Calculated properties

r2SCAN with spin-orbit coupling gives Ag2HgGeF8 (#10) a VB-edge spin splitting Δv from r2SCAN of 0.000 meV, a Rashba spin-orbit coupling strength at the top of the valence band in r2SCAN of 0.00 eV Å, a CBM spin splitting (r2SCAN) of 0.000 meV, a Rashba coupling strength αR at the bottom of the conduction band in r2SCAN of 0.00 eV Å and a valley splitting at the valence band maximum (r2SCAN) of 0.000 meV.